Simulation summary

| formula | space group | functional | result |
|---|---|---|---|
| triclinic C13H21BrMgO | P-1, no. 2 | r2SCAN+rVV10 | electron effective mass at 13° from [01−1] 3.3 m_0; electron effective mass at 13° from [110] 5.3 m_0; electron effective mass at 20° from [1−10] 7.5 m_0 |
| orthorhombic Nb2BaO6 | Pmma, no. 51 | r2SCAN shifted to the HSE06 gap | refractive index along the a axis at 589 nm 2.15; refractive index at 589 nm for light polarized along b 2.41; RI at 589 nm (along c) 2.28 |
| triclinic K2LiTa6O24P3 | P1, no. 1 | r2SCAN | energy above the convex hull 0.0 meV/atom; crystal binding energy relative to isolated atoms 6.47 eV per atom; calculated density 5.18 g cm⁻³; heat of formation with spin-orbit effects included -2.876 eV per atom |
| tetragonal MgSr2 | I4/mmm, no. 139 | r2SCAN | volume-normalised absorption cross-section of a small spherical particle in water over 400–700 nm 52 μm²/μm³; volume-normalised absorption cross-section of a small spherical particle in water over 700–1350 nm 7.1 μm²/μm³ |
| trigonal GaMg2La3 | P-3m1, no. 164 | r2SCAN | average interband ε₂ between 800 and 2500 nm 32 |
| rhombohedral BaF4 | R-3m, no. 166 | r2SCAN | Ba 5p PDOS per atom integrated over occupied states 6.0; occupied Ba 5p band center relative to the valence band maximum -8.53 eV; F 2p PDOS per atom integrated over occupied states 5.4; occupied F 2p band center relative to the valence band maximum -1.75 eV |
| triclinic C22H28N6O8Zn | P-1, no. 2 | r2SCAN+rVV10 | single-crystal elastic constant C44 5.1 GPa; single-crystal elastic constant C55 23.3 GPa; single-crystal elastic constant C66 10.6 GPa; single-crystal elastic constant C14 -0.3 GPa; single-crystal elastic constant C15 4.5 GPa; single-crystal elastic constant C16 -9.8 GPa |
| rhombohedral La5NS4 | R-3m, no. 166 | r2SCAN | average partial charge on lanthanum by Bader partitioning 1.61 e; average partial charge on nitrogen by Bader partitioning -1.87 e; average partial charge on sulfur by Bader partitioning -1.54 e |